| crystal | space group | case | theory | remark | theoretical band gap [eV] | measured |
|---|---|---|---|---|---|---|
| GeSi2 | Pmna | - | sX-LDA | - | 0.53 | - |
| Rh4NiZn | - | (100) film, about 13 Å thick (on the ordered crystal's own axes), with Pt for the outermost Ni | DFT-HSE06 | - | 0.00 | - |
| orthorhombic Ta<sub>5</sub>Pt | Cmmm | (010) surface, 20.2 Å film | DFT-HSE06 | - | 0.00 | - |
| rhombohedral Ni<sub>2</sub>TeSe<sub>3</sub> | R-3m | - | HSE06+D3(BJ) | - | 0.00 | - |
| tetragonal Y<sub>2</sub>ScZn | P4mm | - | DFT-r2SCAN | - | 0.00 | - |
| rhombohedral BaPdAgZn | R3m | (11-20) surface, 4.5 Å film | DFT-HSE06 | - | 0.00 | - |
| InBiO2 | - | (10-10) film, about 9 Å thick (on the ordered crystal's own axes) | HISS+SOC | - | 0.00 | - |
| La6Co2N | C2/m | - | BEEF-vdW | - | 0.00 | - |
| trigonal HfTi<sub>2</sub>Se<sub>6</sub> | P-31c | - | HSE06+D3(BJ) | doubtful | 0.35 | - |
| trigonal Eu<sub>2</sub>H<sub>3</sub>Br | P-3m1 | (11-20) surface, 7.9 Å film | DFT-PBEsol | - | 0.19 | - |
| tetragonal BaAlSiF | P4/nmm | (101) surface, 11.5 Å film | HSE12+SOC | - | 0.42 | - |
| tetragonal Ta<sub>3</sub>Au | P4/mmm | (110) surface, 9.5 Å film | DFT-HSE06 | - | 0.00 | bulk Ta3Au (A15, Pm-3n): band gap = 0 eV (a metal, no gap) |
| trigonal YPd<sub>2</sub>ZnGa<sub>2</sub> | P-3m1 | - | DFT-HSE06 | - | 0.00 | - |
| ScInLa2Se6 | Pm | - | DFT-HSE06 | - | 1.62 | - |
| orthorhombic CaPdNiAl<sub>5</sub> | Imm2 | - | DFT-HSE06 | - | 0.00 | - |
| tetragonal MoCo<sub>3</sub>Al<sub>2</sub> | P4/mmm | - | BEEF-vdW | - | 0.00 | - |
| SrTeF6 | C2/m | (100) surface, 13.4 Å film | DFT (LDA) | - | 4.35 | - |
| Au3Ag3In2 | P3m1 | (11-20) surface, 7.4 Å film | DFT-HSE06 | - | 0.00 | - |
| LaZn<sub>2</sub>As<sub>2</sub> | - | (10-11) surface slab, about 10 Å thick (on the ordered crystal's own axes), with Ga for the outermost Zn | HSEsol+SOC | - | 0.00 | - |
| Ta<sub>4</sub>VMo | - | (110) surface slab, about 9 Å thick, with Nb for the outermost V | TM | - | 0.00 | - |
| hexagonal Ti<sub>2</sub>Al | P6<sub>3</sub>/mmc | (10-10) surface, 3.9 Å film | DFT-r2SCAN | - | 0.00 | - |
| CuZnGaSe3 | Cm | (010) surface, 7.9 Å film | MS1 | - | 1.47 | - |
| BaZnAl<sub>3</sub> | - | (100) surface slab, about 13 Å thick | vdW-DF3-opt1 | - | 0.00 | - |
| tetragonal TaWN | P4/nmm | (100) surface, 4.6 Å film | DFT-HSE06 | - | 0.00 | - |
| SnGe4S2Se3 | R3m | (11-20) surface, 7.8 Å film | HISS | doubtful: the cells may differ in a second way, such as a distortion that only some of them made, so their differences needn't come from the stated change | 1.48 | - |
| TiV3 | P4/nmm | (001) surface, 12.5 Å film | DFT-HSE06 | - | 0.00 | - |
| tetragonal KMnCl<sub>3</sub> | P4/mbm | - | DFT-HSE06 | not the ground state | 3.91 | - |
| monoclinic InAl<sub>2</sub>As<sub>2</sub>Sb | Cm | - | DFT-HSE06 | - | 1.56 | - |
| Au3Ag2 | I4/mmm | (110) surface, 4.0 Å film | DFT-PBEsol | - | 0.00 | - |
| triclinic HfNbTa<sub>2</sub>C<sub>4</sub> | P-1 | - | HSE12+SOC | - | 0.00 | - |
| orthorhombic HfNb<sub>2</sub>Ge | Cmcm | - | DFT-HSE06 | - | 0.00 | - |
| orthorhombic Sr<sub>2</sub>CaP<sub>4</sub> | Fdd2 | (010) surface, 4.3 Å film | GW (G₀W₀@PBEsol) | - | 2.81 | - |